DFT results

DD-r2SCANH with spin-orbit coupling predicts that NaCd2InTe4 (space group I-42m) has a calculated band gap of 1.88 eV.